V₂Pd₂N [R-3m] by DFT-r2SCAN => shear modulus 84 GPa, Young's modulus 220 GPa
PtRh₃Te₈ [P-3m1] by DFT-r2SCAN => shear modulus 22 GPa, Young's modulus 57 GPa